compound, space group, functional, result, lab value
trigonal In₃Pt₂, #164, r2SCAN meta-GGA, density 12.13 g/cm³; energy above competing phases 14 meV/atom; cohesive energy 4.31 eV/atom; states at Fermi level 0.21 per eV per atom, -
orthorhombic FeLu₂CF₂, #71, r²SCAN+rVV10, density 9.29 g/cm³; cohesive energy 6.08 eV/atom; states at Fermi level 0.407 per eV per atom, -
Ni2GaAl2Ge, P-4m2, r2SCAN meta-GGA, density 5.91 g/cm³; energy above competing phases 65 meV/atom; cohesive energy 4.28 eV/atom; states at Fermi level 0.35 per eV per atom, -
TlSbS2, P21/c, r²SCAN+rVV10, density 6.22 g/cm³; energy above competing phases 11 meV/atom; cohesive energy 3.23 eV/atom, "TlSbS2 (weissbergite, P-1): density = 5.79 g/cm³"
KAlS2, R-3m, r2SCAN meta-GGA, density 2.64 g/cm³; energy above competing phases 168 meV/atom; cohesive energy 3.95 eV/atom, -
AsP, C2/m, r²SCAN+rVV10, density 4.08 g/cm³; energy above competing phases 25 meV/atom; cohesive energy 3.28 eV/atom, -
trigonal Bi₂YLi₃, #164, r2SCAN meta-GGA, density 6.44 g/cm³; energy above competing phases -14 meV/atom; cohesive energy 3.05 eV/atom; states at Fermi level 0.02 per eV per atom, -
Hg2GeSe4, I-4, r²SCAN+rVV10, density 7.09 g/cm³; energy above competing phases -13 meV/atom; cohesive energy 2.62 eV/atom, "density = 7.09 g/cm³ (tetragonal, low-temperature modification, direct experimental density, not X-ray)"
cubic Pd₂LuLi, #225, r2SCAN meta-GGA, density 9.57 g/cm³; energy above competing phases 28 meV/atom; cohesive energy 4.24 eV/atom; states at Fermi level 0.37 per eV per atom, -
cubic GaAs, -, r2SCAN meta-GGA, density 5.28 g/cm³; energy above competing phases -454 meV/atom; cohesive energy 3.31 eV/atom, "density = 5.32 g/cm³ (cubic, 298 K), cohesive energy = 3.17 eV per atom"
cubic Cs₂SbBr₆, #225, r²SCAN+rVV10, density 4.60 g/cm³; energy above competing phases -32 meV/atom; cohesive energy 2.80 eV/atom; states at Fermi level 0.38 per eV per atom, -
triclinic MoTiHg₃O₂F₈, #1, r2SCAN meta-GGA, density 5.74 g/cm³; energy above competing phases 22 meV/atom; cohesive energy 4.02 eV/atom, -
thortveitite-type Mg₂As₂O₇, #12, r2SCAN meta-GGA, density 3.97 g/cm³; energy above competing phases -3 meV/atom; cohesive energy 4.69 eV/atom, "density = 3.982 g/cm³ (thortveitite type, directly measured density)"
triclinic K₃LuSi₂O₈H₂, #2, GGA-PBEsol, density 3.82 g/cm³, -
cubic La₃CaN, #221, r2SCAN meta-GGA, density 5.26 g/cm³; energy above competing phases 95 meV/atom; cohesive energy 4.26 eV/atom; states at Fermi level 1.15 per eV per atom, -
monoclinic TiP₂, #12, r2SCAN meta-GGA, density 3.92 g/cm³; energy above competing phases 179 meV/atom; cohesive energy 4.52 eV/atom; states at Fermi level 0.48 per eV per atom, TiP2 (phase not stated): density = 4.272 g/cm³ (X-ray)
tetragonal Zn₂KSb₂, #139, r2SCAN meta-GGA, density 4.95 g/cm³; energy above competing phases 12 meV/atom; cohesive energy 2.11 eV/atom; states at Fermi level 0.20 per eV per atom, -
hexagonal ZnMg₂BN₃, #194, r2SCAN meta-GGA, density 3.27 g/cm³; cohesive energy 4.50 eV/atom, -
hexagonal ScBaRbH₆, #174, r²SCAN+rVV10, density 3.66 g/cm³; energy above competing phases 49 meV/atom; cohesive energy 2.88 eV/atom, -
Ti3B4Sb, P-6m2, r2SCAN meta-GGA, density 5.76 g/cm³; cohesive energy 6.04 eV/atom; states at Fermi level 0.301 per eV per atom, -
orthorhombic Li₃PS₄, #33, r2SCAN meta-GGA, density 1.84 g/cm³; energy above competing phases 6 meV/atom; cohesive energy 3.57 eV/atom, -
tetragonal P₄N₄Cl₈, #121, r²SCAN+D4, density 1.89 g/cm³; energy above competing phases 26 meV/atom, P4N4Cl8 (Pnma): density = 1.98 g/cm³ (298 K)
monoclinic WRb₂O₄, #12, r2SCAN meta-GGA, density 4.86 g/cm³; energy above competing phases -122 meV/atom; cohesive energy 5.34 eV/atom, -
rhombohedral HfMgF₆, #148, r2SCAN meta-GGA, density 4.39 g/cm³; energy above competing phases -10 meV/atom; cohesive energy 5.66 eV/atom, -